First-principles data

At the HSE06 level, a missing O atom paired with a Ca atom occupying a La lattice site (v_O–Ca_La) in rhombohedral perovskite LaAlO3 (energetically preferred configuration in each charge state) (remark: not checked against measurements) shows a trap level Et − Ev (1+/0) of 3.81 eV.
At the HSE06 level, the Ni interstitial (Ni_i) in rhombohedral YOF [#166] (remark: a lower state may be missing; less sure for a partly filled d or f shell; the carriers may be the host's own; a charge may not be stable; the host's gap may be too narrow; this method missed its lab check) shows a trap level Et − Ev (3+/2+) of 0.61 eV and a trap depth Ec − Et (3+/2+) of 6.02 eV.
At the r2SCAN+rVV10 level, a single H adatom on Fe(100) (remark: not checked against measurements) shows an adsorption energy relative to the free atom (negative = bound) of -2.696 eV.
At the r2SCAN on HSE06 geometries level, a F atom occupying an O lattice site paired with a B atom occupying a Mg lattice site (F_O–B_Mg) in MgO (q = +1, S = 1/2, approximate Cs symmetry) shows a total boron spin population of 0.64 electrons, a total fluorine spin population of 0.04 electrons, a total magnesium spin population of 0.06 electrons and a total oxygen spin population of 0.26 electrons.